revTPSS gives BaYCu2Ge2 [P-3m1] a density of states within about 0.2 eV of the Fermi level of 0.413 states/eV per atom.